TM run on wadsleyite (magnesium orthosilicate) (space group Imma), Pt substituting for Si, 1 in 8 (remark: doubtful: it includes the strain energy of another functional's geometry) finished: substitutional energy = 10.6 eV
PBEsol run on monoclinic Zn2HgTe3 (space group Cm) finished: calculated largest energy gap near the Fermi level = 0.457 eV, calculated energy gap between occupied and unoccupied states = 0.457 eV
PBEsol run on tetragonal In3AuZr4 (space group P4/mmm) finished: bulk modulus B = 112 GPa
r2SCAN run on A15 trichromium silicide, Ir substituting for Cr, 1 in 24 finished: lattice parameter a = 4.497 Å, average distance from the dopant site to its 14 nearest neighbors = 2.646 Å, volumetric strain based on volume per atom = 1.148 %
MS0 run on orthorhombic platinum monogermanide finished: DOS within ~0.2 eV of E_F = 0.245 states/eV per atom
optB86b-vdW run on tetragonal Zr3GeO8 (space group I-42m), Li substituting for Zr (8-fold site), 1 in 6 finished: total spin magnetic moment of the cell = 3 μB, largest local magnetic moment (spin contribution) = 0.442 μB
TASK run on SrMoN3 (space group P1), Ta substituting for Mo (site 1 of 2), 1 in 6 finished: total spin magnetic moment of the cell = 1 μB, largest local magnetic moment (spin contribution) = 0.302 μB
PBEsol+DMFT run on trigonal CrZr3Hf2N6 (space group P-3m1), Nb substituting for Zr (site 2 of 2), 1 in 9 finished: largest long-lived d-shell local moment in the paramagnetic state = 1.996 μB, largest instantaneous d-electron local moment = 2.480 μB
HSE06 run on LuSc3C3 (space group Cc) finished: bulk modulus B = 113 GPa
MACE-MPA-0 (machine-learned potential) run on monoclinic Au9Ti (space group C2/m) finished: Voigt–Reuss–Hill shear modulus = 24.06 GPa, VRH Young's modulus = 68.06 GPa, Poisson's ratio (Voigt–Reuss–Hill average) = 0.415, longitudinal wave velocity of the polycrystalline aggregate = 3.119 km/s, isotropic aggregate V_S = 1.191 km/s, elastic Debye temperature θ_D = 154.0 K
r²SCAN+D3(BJ) run on tetragonal GeS2 (germanium(IV) sulfide) (space group P42/nmc), Cu substituting for Ge, 1 in 8 finished: lattice parameter a = 3.444 Å, length of lattice vector c = 10.98 Å, average distance from the dopant site to its 4 nearest neighbors = 2.214 Å, volumetric strain based on volume per atom = -1.540 %
r2SCAN run on In4AlN5 (space group I-4m2), (100) surface, 5.1 Å film (remark: doubtful: the cells may differ in a second way, such as a distortion that only some of them made, so their differences needn't come from the stated change) finished: CBM depth below vacuum = 4.6 eV
PBEsol run on rhombohedral TiNiLa2O6 (space group R-3) (remark: not the ground state) finished: calculated VBM–CBM gap = 0.9 eV
PBEsol run on monoclinic NiVGe(100) surface (space group P21/m), 10.9 Å film finished: DOS within ~0.2 eV of E_F = 0.774 states/eV per atom
PBEsol run on orthorhombic AgCs2Cl (space group Cmcm) finished: formation enthalpy = -0.9 eV/atom
PBE0-1/3+SOC run on rhombohedral Cd4BeSSe4 (space group R3m), neutral Se vacancy (site 3 of 4), 40-atom cell finished: calculated largest energy gap near the Fermi level = 2.875 eV, calculated energy gap between occupied and unoccupied states = 2.875 eV
vdW-DF2 run on monoclinic SnPb3S4 (space group Pm), Bi substituting for Sn, 1 in 4 (remark: doubtful: it includes the strain energy of another functional's geometry) finished: substitutional energy = 1.0 eV
r2SCAN run on monoclinic WTa10 (space group C2/m) finished: volume = 18 Å³ per atom
TM run on tetragonal GaZn2Ir4Mg (space group P4/mmm) finished: DOS within ~0.4 eV of E_F = 0.584 states/eV per atom
HSE06 run on tetragonal MoCu2Te4 (space group I-4), neutral Mo on the Cu site, 35-atom cell finished: calculated largest energy gap near the Fermi level = 0.744 eV, calculated energy gap between occupied and unoccupied states = 0.744 eV, total spin magnetic moment of the cell = 1 μB, largest local magnetic moment (spin contribution) = 0.800 μB
r²SCAN+rVV10 run on Sc3ZrPd12 (space group P4/mmm), Ta substituting for Sc (site 2 of 2), 1 in 6 finished: DOS within ~0.4 eV of E_F = 0.355 states/eV per atom
HSE06 run on monoclinic Al2In3N3As2 (space group Cm), neutral F in an interstitial position, 30-atom cell, from the pure elements (remark: doubtful: it includes the strain energy of another functional's geometry) finished: E_form = -2.5 eV
r2SCAN run on α-germanium, substitutional vanadium, 1 in 54 (remark: doubtful: the moment doesn't fit the electron count, so bands are partly filled on this k-mesh) finished: total spin magnetic moment of the cell = 2.575 μB, largest local magnetic moment (spin contribution) = 2.040 μB
GAM run on Ca3Cu2 (space group P4/mbm) finished: DOS within ~0.4 eV of E_F = 0.689 states/eV per atom